DFT results

Nb3B4 in Immm was studied in RPBE//rev-vdW-DF2 (remark: not checked against measurements), where its harmonic free energy of formation at 200 °C equals -0.777 eV/atom, its harmonic free energy of formation at 300 °C equals -0.773 eV/atom and its harmonic free energy of formation at 400 °C equals -0.769 eV/atom.
Within rev-vdW-DF2, rutile-type RuO2 (remark: not checked against measurements; open d shells are described poorly without a U) is found to have a harmonic free energy of formation at 200 °C (from solid Ru and O2 gas at 1 bar) of -0.854 eV/atom, a harmonic free energy of formation at 300 °C (from solid Ru and O2 gas at 1 bar) of -0.790 eV/atom and a harmonic free energy of formation at 400 °C (from solid Ru and O2 gas at 1 bar) of -0.728 eV/atom.
Ir2Si in Pnma was studied in rev-vdW-DF2 (remark: not checked against measurements), where its harmonic free energy of formation at 200 °C equals -0.441 eV/atom, its harmonic free energy of formation at 300 °C equals -0.442 eV/atom and its harmonic free energy of formation at 400 °C equals -0.443 eV/atom.
Within optB88-vdW//rev-vdW-DF2, Zr3N4 in Pnma (remark: not checked against measurements) is found to have a harmonic free energy of formation at 200 °C (from solid Zr and N2 gas at 1 bar) of -1.517 eV/atom, a harmonic free energy of formation at 300 °C (from solid Zr and N2 gas at 1 bar) of -1.464 eV/atom and a harmonic free energy of formation at 400 °C (from solid Zr and N2 gas at 1 bar) of -1.411 eV/atom.
Within r2SCAN+rVV10//rev-vdW-DF2, L12 TiZn3 in Pm-3m (remark: not checked against measurements) is found to have a harmonic free energy of formation at 200 °C of -0.201 eV/atom, a harmonic free energy of formation at 300 °C of -0.195 eV/atom and a harmonic free energy of formation at 400 °C of -0.189 eV/atom.
Ti3O in P-31c was studied in r2SCAN+rVV10//rev-vdW-DF2 (remark: not checked against measurements), where its harmonic free energy of formation at 200 °C (from solid Ti and O2 gas at 1 bar) equals -1.437 eV/atom, its harmonic free energy of formation at 300 °C (from solid Ti and O2 gas at 1 bar) equals -1.409 eV/atom and its harmonic free energy of formation at 400 °C (from solid Ti and O2 gas at 1 bar) equals -1.381 eV/atom.
Within r2SCAN+rVV10//rev-vdW-DF2, monoclinic MoO2 in P21/c (remark: not checked against measurements) is found to have a harmonic free energy of formation at 200 °C (from solid Mo and O2 gas at 1 bar) of -1.843 eV/atom, a harmonic free energy of formation at 300 °C (from solid Mo and O2 gas at 1 bar) of -1.780 eV/atom and a harmonic free energy of formation at 400 °C (from solid Mo and O2 gas at 1 bar) of -1.717 eV/atom.
NbO2 in I41/a was studied in RPBE//rev-vdW-DF2 (remark: not checked against measurements), where its harmonic free energy of formation at 200 °C (from solid Nb and O2 gas at 1 bar) equals -2.035 eV/atom, its harmonic free energy of formation at 300 °C (from solid Nb and O2 gas at 1 bar) equals -1.972 eV/atom and its harmonic free energy of formation at 400 °C (from solid Nb and O2 gas at 1 bar) equals -1.910 eV/atom.
A15 Mo3Al in Pm-3n was studied in rev-vdW-DF2 (remark: not checked against measurements), where its harmonic free energy of formation at 200 °C equals -0.214 eV/atom, its harmonic free energy of formation at 300 °C equals -0.210 eV/atom and its harmonic free energy of formation at 400 °C equals -0.207 eV/atom.
Within r2SCAN+rVV10//rev-vdW-DF2, alpha-alane (AlH3) (remark: not checked against measurements) is found to have a harmonic free energy of formation at 200 °C (from solid Al and H2 gas at 1 bar) of 0.186 eV/atom, a harmonic free energy of formation at 300 °C (from solid Al and H2 gas at 1 bar) of 0.239 eV/atom and a harmonic free energy of formation at 400 °C (from solid Al and H2 gas at 1 bar) of 0.291 eV/atom.
Within r2SCAN+rVV10//rev-vdW-DF2, D022 VAl3 in I4/mmm (remark: not checked against measurements) is found to have a harmonic free energy of formation at 200 °C of -0.294 eV/atom, a harmonic free energy of formation at 300 °C of -0.286 eV/atom and a harmonic free energy of formation at 400 °C of -0.278 eV/atom.
RuC in P-6m2 was studied in RPBE//rev-vdW-DF2 (remark: not checked against measurements; has imaginary modes), where its harmonic free energy of formation at 200 °C equals 0.581 eV/atom, its harmonic free energy of formation at 300 °C equals 0.574 eV/atom and its harmonic free energy of formation at 400 °C equals 0.567 eV/atom.
Within rev-vdW-DF2, HfBr4 in C2/c (remark: not checked against measurements; has imaginary modes) is found to have a harmonic free energy of formation at 200 °C (from solid Hf and Br2 gas at 1 bar) of -1.333 eV/atom, a harmonic free energy of formation at 300 °C (from solid Hf and Br2 gas at 1 bar) of -1.273 eV/atom and a harmonic free energy of formation at 400 °C (from solid Hf and Br2 gas at 1 bar) of -1.213 eV/atom.
Pd7P3 in R-3 was studied in optB88-vdW//rev-vdW-DF2 (remark: not checked against measurements; counts from a falsely ferromagnetic state of an element), where its harmonic free energy of formation at 200 °C (from solid Pd and black phosphorus) equals -0.440 eV/atom, its harmonic free energy of formation at 300 °C (from solid Pd and black phosphorus) equals -0.444 eV/atom and its harmonic free energy of formation at 400 °C (from solid Pd and black phosphorus) equals -0.448 eV/atom.
Within optB88-vdW//rev-vdW-DF2, Pd2Al in Pnma (remark: not checked against measurements; counts from a falsely ferromagnetic state of an element) is found to have a harmonic free energy of formation at 200 °C of -0.822 eV/atom, a harmonic free energy of formation at 300 °C of -0.821 eV/atom and a harmonic free energy of formation at 400 °C of -0.820 eV/atom.
Within RPBE//rev-vdW-DF2, CoZn13 in C2/m (remark: not checked against measurements) is found to have a harmonic free energy of formation at 200 °C of -0.037 eV/atom, a harmonic free energy of formation at 300 °C of -0.035 eV/atom and a harmonic free energy of formation at 400 °C of -0.033 eV/atom.
Co2Al9 in P21/c was studied in RPBE//rev-vdW-DF2 (remark: not checked against measurements), where its harmonic free energy of formation at 200 °C equals -0.292 eV/atom, its harmonic free energy of formation at 300 °C equals -0.288 eV/atom and its harmonic free energy of formation at 400 °C equals -0.284 eV/atom.
Zr5Al4 in P63/mcm was studied in r2SCAN+rVV10//rev-vdW-DF2 (remark: not checked against measurements), where its harmonic free energy of formation at 200 °C equals -0.449 eV/atom, its harmonic free energy of formation at 300 °C equals -0.445 eV/atom and its harmonic free energy of formation at 400 °C equals -0.442 eV/atom.
Within r2SCAN+rVV10//rev-vdW-DF2, ZnI2 in I41/acd (remark: not checked against measurements) is found to have a harmonic free energy of formation at 200 °C (from solid Zn and I2 gas at 1 bar) of -0.680 eV/atom, a harmonic free energy of formation at 300 °C (from solid Zn and I2 gas at 1 bar) of -0.629 eV/atom and a harmonic free energy of formation at 400 °C (from solid Zn and I2 gas at 1 bar) of -0.579 eV/atom.
Ta2B in I4/mcm was studied in optB88-vdW//rev-vdW-DF2 (remark: not checked against measurements; has imaginary modes), where its harmonic free energy of formation at 200 °C equals -0.491 eV/atom, its harmonic free energy of formation at 300 °C equals -0.489 eV/atom and its harmonic free energy of formation at 400 °C equals -0.487 eV/atom.
Within r2SCAN+rVV10//rev-vdW-DF2, A15 V3Al (remark: not checked against measurements; has imaginary modes) is found to have a harmonic free energy of formation at 200 °C of -0.175 eV/atom, a harmonic free energy of formation at 300 °C of -0.177 eV/atom and a harmonic free energy of formation at 400 °C of -0.179 eV/atom.
Pd9Si2 in Pnma was studied in RPBE//rev-vdW-DF2 (remark: not checked against measurements; counts from a falsely ferromagnetic state of an element), where its harmonic free energy of formation at 200 °C equals -0.453 eV/atom, its harmonic free energy of formation at 300 °C equals -0.455 eV/atom and its harmonic free energy of formation at 400 °C equals -0.457 eV/atom.
VCl5 in P-1 was studied in RPBE//rev-vdW-DF2 (remark: not checked against measurements; has imaginary modes), where its harmonic free energy of formation at 200 °C (from solid V and Cl2 gas at 1 bar) equals -0.568 eV/atom, its harmonic free energy of formation at 300 °C (from solid V and Cl2 gas at 1 bar) equals -0.504 eV/atom and its harmonic free energy of formation at 400 °C (from solid V and Cl2 gas at 1 bar) equals -0.442 eV/atom.
BN in P-6m2 was studied in r2SCAN+rVV10//rev-vdW-DF2 (remark: not checked against measurements), where its harmonic free energy of formation at 200 °C (from α-boron and N2 gas at 1 bar) equals -1.154 eV/atom, its harmonic free energy of formation at 300 °C (from α-boron and N2 gas at 1 bar) equals -1.108 eV/atom and its harmonic free energy of formation at 400 °C (from α-boron and N2 gas at 1 bar) equals -1.062 eV/atom.
brookite TiO2 was studied in RPBE//rev-vdW-DF2 (remark: not checked against measurements), where its harmonic free energy of formation at 200 °C (from solid Ti and O2 gas at 1 bar) equals -2.532 eV/atom, its harmonic free energy of formation at 300 °C (from solid Ti and O2 gas at 1 bar) equals -2.469 eV/atom and its harmonic free energy of formation at 400 °C (from solid Ti and O2 gas at 1 bar) equals -2.408 eV/atom.
Within optB88-vdW//rev-vdW-DF2, Cu15Si4 in I-43d (remark: not checked against measurements) is found to have a harmonic free energy of formation at 200 °C of -0.029 eV/atom, a harmonic free energy of formation at 300 °C of -0.033 eV/atom and a harmonic free energy of formation at 400 °C of -0.036 eV/atom.
Within optB88-vdW//rev-vdW-DF2, Zr2Si in I4/mcm (remark: not checked against measurements) is found to have a harmonic free energy of formation at 200 °C of -0.709 eV/atom, a harmonic free energy of formation at 300 °C of -0.704 eV/atom and a harmonic free energy of formation at 400 °C of -0.699 eV/atom.
O1-CoO2 in P-3m1 was studied in r2SCAN+rVV10//rev-vdW-DF2 (remark: not checked against measurements; has imaginary modes; open d shells are described poorly without a U), where its harmonic free energy of formation at 200 °C (from solid Co and O2 gas at 1 bar) equals -0.750 eV/atom, its harmonic free energy of formation at 300 °C (from solid Co and O2 gas at 1 bar) equals -0.688 eV/atom and its harmonic free energy of formation at 400 °C (from solid Co and O2 gas at 1 bar) equals -0.626 eV/atom.
Within rev-vdW-DF2, Pt2Al in Pnma (remark: not checked against measurements) is found to have a harmonic free energy of formation at 200 °C of -0.847 eV/atom, a harmonic free energy of formation at 300 °C of -0.846 eV/atom and a harmonic free energy of formation at 400 °C of -0.844 eV/atom.
Within rev-vdW-DF2, MoI2 in Cmce (remark: not checked against measurements) is found to have a harmonic free energy of formation at 200 °C (from solid Mo and I2 gas at 1 bar) of -0.338 eV/atom, a harmonic free energy of formation at 300 °C (from solid Mo and I2 gas at 1 bar) of -0.283 eV/atom and a harmonic free energy of formation at 400 °C (from solid Mo and I2 gas at 1 bar) of -0.229 eV/atom.
Pd5Al3 in Pbam was studied in optB88-vdW//rev-vdW-DF2 (remark: not checked against measurements; counts from a falsely ferromagnetic state of an element), where its harmonic free energy of formation at 200 °C equals -0.839 eV/atom, its harmonic free energy of formation at 300 °C equals -0.839 eV/atom and its harmonic free energy of formation at 400 °C equals -0.838 eV/atom.
Sc4C3 in I-43d was studied in optB88-vdW//rev-vdW-DF2 (remark: not checked against measurements), where its harmonic free energy of formation at 200 °C equals -0.657 eV/atom, its harmonic free energy of formation at 300 °C equals -0.655 eV/atom and its harmonic free energy of formation at 400 °C equals -0.654 eV/atom.